Simulation summary

Compound, Case, Theory, Remark, Initial-state In 1s binding energy relative to the average for indium in the defect-free film [eV], Initial-state In 1s core-level shift (CLS) from the same atom's binding energy in the pristine structure [eV]
low-density amorphous structure of InGaZnO4 at 4.75 grams per cubic centimetre, "In atom (bonded to 5 O; 3.91 Å from the defect) at interstitial H (charge -1; as H on metal; nearest metals Zn at 1.6 Å, Zn at 1.7 Å, Ga at 3.7 Å, In at 3.8 Å and Zn at 3.9 Å)", DFT-r2SCAN, "not checked against measurements; a learned potential made the glass; usually not the lowest form at this charge; includes a lasting rearrangement of the glass; without the cell's charged background, about 0.2 eV higher per unit of positive charge; with the core hole its sign may differ", -0.30, -0.15
amorphous In-Ga-Zn oxide (In:Ga:Zn = 4:2:3), "In atom (bonded to 6 O; 3.83 Å from the defect) at an O vacancy holding one H (charge -1; as H on metal; the missing O was bonded to 1 In, 1 Ga and 2 Zn; nearest metals In at 1.4 Å, In at 2.1 Å, In at 2.1 Å, Zn at 3.0 Å and Ga at 3.4 Å)", DFT-r2SCAN, "not checked against measurements; a learned potential made the glass; metals trap two of the electrons, and in HSE06 such forms are almost never as stable as charge +1; without the cell's charged background, about 0.2 eV higher per unit of positive charge; with the core hole its sign may differ", -0.18, -0.04
non-crystalline In-Ga oxide of metal composition In:Ga = 3:1, "In atom (bonded to 5 O; 2.83 Å from the defect) at an O vacancy (charge 0; the missing O was bonded to 3 In; nearest metals In at 1.8 Å, In at 2.2 Å, In at 2.3 Å, In at 2.8 Å and Ga at 3.8 Å)", DFT-r2SCAN, not checked against measurements; a learned potential made the glass; with the core hole its sign may differ, 0.07, 0.07
amorphous oxide with a metal composition of In:Ga:Zn = 4:1:1, "In atom (bonded to 5 O; 2.65 Å from the defect) at interstitial H (charge +1; as a hydroxyl; nearest metals Zn at 2.5 Å, In at 2.6 Å, Ga at 2.6 Å, In at 2.7 Å and In at 3.0 Å)", DFT-r2SCAN, "not checked against measurements; a learned potential made the glass; without the cell's charged background, about 0.2 eV higher per unit of positive charge; with the core hole its sign may differ", -0.13, -0.14